crystal & space group & case & functional & electron work function [eV] \\
\hline
AuSn4 & I41/a & (110) surface, 8.8 Å film & optB86b-vdW & 4.18 \\
ordered Hf0.8Zr0.2C & I4/mmm, no. 139 & (110) slab, 9.2 Å thin film & r2SCAN & 4.02 \\